Calculated properties

* amorphous InGaZnO4 of low density (5.53 g/cm³), O atom (of a hydroxyl; neighbours Ga at 1.91 Å (which has 4 O), Zn at 2.01 Å (4 O), In at 2.41 Å (6 O); H at 0.996 Å; 1.0 Å from the defect) at interstitial H (charge +1; as a hydroxyl; nearest metals Zn at 2.4 Å, Ga at 2.5 Å, Ga at 2.5 Å, In at 2.6 Å and In at 3.0 Å): r²SCAN (remark: such values missed their lab check; a learned potential made the glass) ¹⁷O quadrupolar coupling constant C_Q -5.11 MHz, EFG asymmetry parameter η 0.72